Computed values

crystal; system; functional; remark; total electron impact ionisation cross-section at 70 eV [Å²]; total electron impact ionisation cross-section at 100 eV [Å²]; total electron impact ionisation cross-section at 200 eV [Å²]; total electron impact ionisation cross-section at 500 eV [Å²]; total electron impact ionisation cross-section at 1000 eV [Å²]
gaseous AlFCl; name: chlorofluoroaluminium; binary-encounter-Bethe (BEB) theory on G0W0 levels//ωB97X-D3(BJ); not checked against measurements; 7.22; 7.02; 5.59; 3.30; 2.01
gaseous SbCl2(NHtBu); name: (tert-butylamido)dichloroantimony; binary-encounter-Bethe (BEB) theory on Hartree-Fock orbitals with an ωB97M-V threshold; not checked against measurements; 22.5; 21.7; 17.0; 9.84; 5.92
gaseous GaH2(NEtMe); name: (ethylmethylamido)dihydridogallium; binary-encounter-Bethe (BEB) theory on G0W0 levels//ωB97X-D3(BJ); not checked against measurements; 15.4; 15.0; 12.0; 7.27; 4.50
gaseous Ni(EtCp)F; name: (ethylcyclopentadienyl)fluoronickel; binary-encounter-Bethe (BEB) theory on G0W0 levels//ωB97X-D3(BJ); not checked against measurements; 20.4; 20.6; 17.6; 11.1; 6.92
gaseous IrH; name: iridium monohydride; binary-encounter-Bethe (BEB) theory on G0W0 levels//ωB97X-D3(BJ); not checked against measurements; 8.64; 8.21; 6.41; 3.75; 2.27
gaseous SrCp2; name: bis(cyclopentadienyl)strontium; binary-encounter-Bethe (BEB) theory on G0W0 levels//ωB97X-D3(BJ); not checked against measurements; 28.4; 27.1; 20.9; 12.0; 7.21
gaseous SeMeBr; name: bromo(methyl)selenium; binary-encounter-Bethe (BEB) theory on G0W0 levels//ωB97X-D3(BJ); not checked against measurements; 12.0; 11.2; 8.37; 4.68; 2.78
gaseous SnMe(NH2)3; name: triamido(methyl)tin; binary-encounter-Bethe (BEB) theory on G0W0 levels//ωB97X-D3(BJ); not checked against measurements; 15.9; 15.3; 12.0; 6.99; 4.21
gaseous MgCpCl; name: chloro(cyclopentadienyl)magnesium; binary-encounter-Bethe (BEB) theory on Hartree-Fock orbitals with an ωB97M-V threshold; not checked against measurements; 16.0; 15.3; 11.9; 6.86; 4.13
gaseous Ti(NCO)(NMe2)3; name: tris(dimethylamido)(isocyanato)titanium; binary-encounter-Bethe (BEB) theory on G0W0 levels//ωB97X-D3(BJ); not checked against measurements; 34.5; 33.9; 27.3; 16.2; 9.86
gaseous MgCp(OSiMe3); name: (cyclopentadienyl)(trimethylsiloxo)magnesium; binary-encounter-Bethe (BEB) theory on G0W0 levels//ωB97X-D3(BJ); not checked against measurements; 29.3; 28.2; 22.0; 12.8; 7.69
gaseous V(SiMe3)Cl3; name: trichloro(trimethylsilyl)vanadium; binary-encounter-Bethe (BEB) theory on Hartree-Fock orbitals with an ωB97M-V threshold; not checked against measurements; 23.2; 22.5; 17.8; 10.4; 6.30
gaseous Sb(SMe)3; name: tris(methanethiolato)antimony; binary-encounter-Bethe (BEB) theory on G0W0 levels//ωB97X-D3(BJ); not checked against measurements; 27.0; 25.2; 18.8; 10.5; 6.25
gaseous MgCp(SH); name: (cyclopentadienyl)(sulfanyl)magnesium; binary-encounter-Bethe (BEB) theory on G0W0 levels//ωB97X-D3(BJ); not checked against measurements; 18.9; 17.8; 13.6; 7.74; 4.63
gaseous YCl2(NEtMe); name: dichloro(ethylmethylamido)yttrium; binary-encounter-Bethe (BEB) theory on G0W0 levels//ωB97X-D3(BJ); not checked against measurements; 22.9; 22.1; 17.2; 9.93; 5.98
gaseous ReO2(OMe); name: methoxodioxorhenium; binary-encounter-Bethe (BEB) theory on G0W0 levels//ωB97X-D3(BJ); not checked against measurements; 12.3; 12.4; 10.4; 6.42; 3.97
gaseous MoCl5(py); name: pentachloro(pyridine)molybdenum; binary-encounter-Bethe (BEB) theory on Hartree-Fock orbitals with an ωB97M-V threshold; "not checked against measurements; its ionization threshold is unsure"; 30.1; 29.4; 23.3; 13.6; 8.26
gaseous Ir(OH); name: hydroxoiridium; binary-encounter-Bethe (BEB) theory on G0W0 levels//ωB97X-D3(BJ); not checked against measurements; 9.65; 9.38; 7.57; 4.54; 2.77
gaseous ZnEt2(AsH3); name: (arsine)diethylzinc; binary-encounter-Bethe (BEB) theory on G0W0 levels//ωB97X-D3(BJ); not checked against measurements; 21.1; 20.4; 16.3; 9.79; 6.05
gaseous SeOCl; name: chlorooxoselenium; binary-encounter-Bethe (BEB) theory on G0W0 levels//ωB97X-D3(BJ); not checked against measurements; 8.58; 8.35; 6.62; 3.87; 2.34
gaseous RhI3; name: rhodium triiodide; binary-encounter-Bethe (BEB) theory on G0W0 levels//ωB97X-D3(BJ); "not checked against measurements; a ground state's spin is unsure"; 22.5; 21.0; 15.8; 8.90; 5.31
gaseous ZnCl; name: zinc monochloride; binary-encounter-Bethe (BEB) theory on G0W0 levels//ωB97X-D3(BJ); not checked against measurements; 6.95; 6.75; 5.54; 3.53; 2.26
gaseous BH3(py); name: trihydrido(pyridine)boron; binary-encounter-Bethe (BEB) theory on G0W0 levels//ωB97X-D3(BJ); not checked against measurements; 16.2; 15.7; 12.4; 7.23; 4.37
gaseous CoFCl(tmeda); name: chlorofluoro(tetramethylethylenediamine)cobalt; binary-encounter-Bethe (BEB) theory on Hartree-Fock orbitals with an ωB97M-V threshold; not checked against measurements; 24.7; 24.9; 21.0; 12.9; 8.03